Formula, Symmetry, Case, Method, Result
δ′-NbN, P63/mmc, "+1.5% uniaxial strain along [1-100], other dimensions held", TPSS, density of states within about 0.2 eV of the Fermi energy 0.207 states/eV per atom; ⟨v_F⟩ 4.410 10⁵ m/s
tetragonal ordered Ga0.8Al0.2P, "I-4, no. 82", -, HISS, C13 67.48 GPa; C33 154.2 GPa; C44 77.13 GPa; polycrystalline Poisson's ratio ν (Hill average) 0.238; Vickers hardness (empirical model) 9.243 GPa; v_L (polycrystal) 6.834 km s⁻¹
monoclinic BiBrSe, "P21/m, no. 11", -, rVV10, lowest zone-center optical phonon frequency (negative if imaginary) 27.08 cm⁻¹
tetragonal AlNi2Pt, "I-4m2, no. 119", -, PBEsol, C12 169.6 GPa; C13 191.2 GPa; C33 273.9 GPa; C44 106.6 GPa; largest single-site spin moment (m_max) 0.167 μB; polycrystalline Poisson's ratio ν (Hill average) 0.340